Simulation summary

PBE0-D3(BJ) gives gaseous IrCp(CO)(CNMe) (CNMe: methyl isocyanide) a shortest Ir–C bond distance between the central atom and a ligand of 1.831 Å, a maximum Ir-C distance between the central atom and its ligands of 2.288 Å, a q(Ir) of the central atom, IAO of 0.62 e and a Q_Bader of the central Ir of 0.53 e.